{"formula": "amorphous InGaZnO4 (cooled at 270 K/ps)", "case": "Zn atom (bonded to 4 O; 2.78 Å from the defect) at interstitial H (charge +1; as a hydroxyl; nearest metals In at 2.7 Å, Zn at 2.8 Å, In at 2.8 Å, In at 3.1 Å and In at 3.1 Å)", "xc": "LAK on r2SCAN geometries", "remark": "such values missed their lab check; a learned potential made the glass; includes a lasting rearrangement of the glass", "C_Q(⁶⁷Zn) [MHz]": 25.3}